Simulation summary

Al3Sc [Pm-3m], free-standing 1.84 nm thick (100) film, 9 atomic layers, both faces Al-terminated, 300 K, current along [010], by projection on atomic spheres | r2SCAN | share of the ballistic conductance (layer 1 from the top, Al): 6.9 % | share of the ballistic conductance (layer 2 from the top, Al/Sc): 18.0 % | share of the ballistic conductance (layer 3 from the top, Al): 4.6 % | share of the ballistic conductance (layer 4 from the top, Al/Sc): 17.8 % | share of the ballistic conductance (layer 5 from the top, Al): 5.4 %
CoSi2 [Fm-3m], free-standing 3.1 nm thick (100) film, 23 atomic layers, both faces Si-terminated, 300 K, current along [011], by projection on atomic spheres | r2SCAN | share of the ballistic conductance (layer 7 from the top, Si): 1.7 % | share of the ballistic conductance (layer 8 from the top, Co): 6.5 % | share of the ballistic conductance (layer 9 from the top, Si): 1.8 % | share of the ballistic conductance (layer 10 from the top, Co): 7.0 % | share of the ballistic conductance (layer 11 from the top, Si): 1.8 % | share of the ballistic conductance (layer 12 from the top, Co): 6.5 %
NiAl [Pm-3m], free-standing 0.74 nm thick (111) film, 9 atomic layers, both faces Al-terminated, with 7.1 H atoms/nm² adsorbed in an ordered layer on the top face, 300 K, current along [10-1], by projection on atomic spheres | r2SCAN | share of the ballistic conductance (on the adsorbed H): 0.4 % | share of the ballistic conductance (layer 1 from the top, Al): 3.5 % | share of the ballistic conductance (layer 2 from the top, Ni): 17.2 % | share of the ballistic conductance (layer 3 from the top, Al): 2.8 % | share of the ballistic conductance (layer 4 from the top, Ni): 28.8 % | share of the ballistic conductance (layer 5 from the top, Al): 1.5 %
hexagonal ruthenium (Ru) [P6$_3$/mmc, hexagonal], freestanding (10$\bar{1}$0) thin film (t = 0.7 nm), 6 atomic planes, Ru termination top and bottom with bulk-truncated d$_{12}$ = 0.78 Å, ordered O adsorption on the top side, coverage 8.7 atoms/nm², 300 K, I ∥ [1$\bar{2}$10], site-projected within atomic spheres | r2SCAN (remark: magnetic here, unlike the bulk, perhaps spuriously; functionals differ widely on its moments) | share of the ballistic conductance (on the adsorbed O): 3.5 % | share of the ballistic conductance (layer 1 from the top): 19.4 % | share of the ballistic conductance (layer 2 from the top): 15.2 % | share of the ballistic conductance (layer 3 from the top): 15.6 % | share of the ballistic conductance (layer 4 from the top): 15.9 % | share of the ballistic conductance (layer 5 from the top): 13.6 %
tetragonal molybdenum disilicide (MoSi$_2$) [I4/mmm, tetragonal], freestanding (110) thin film (t = 0.91 nm), 4 ML, T = 300 K, I ∥ [1$\bar{1}$$\bar{1}$], atomic-sphere projection | r2SCAN | share of the ballistic conductance (layer 1 from the top, Mo/Si): 44.7 % | share of the ballistic conductance (layer 2 from the top, Mo/Si): 5.3 %